Computed values

crystal; symmetry; case; functional; remark; magnetic moment [μB per atom]
tetragonal CoFe2MnNi2; P4/mmm, no. 123; (110) surface, 5.2 Å thick film; r2SCAN; -; 2.18
triclinic AgBiCuO4; P-1, no. 2; -; vdW-DF-cx; -; 0.00
CsTiTe2; C2/c; -; PBEsol; -; 0.25
hexagonal CoSnU; P-62m, no. 189; (10-10) surface, 6.0 Å thick film; PBEsol; -; 0.62
monoclinic Co3InO8Tl; Cm, no. 8; -; OFR2; -; 0.08
1T-chromium diselenide; -; -; r²SCAN+rVV10; -; 0.77
monoclinic ClFeO2Sr; C2/m, no. 12; (010) surface, 7.8 Å thick film; HSE06; not the ground state; 1.00
Ta2WMn; Fm-3m; (110) surface, 6.6 Å film; PBEsol; doubtful; 0.29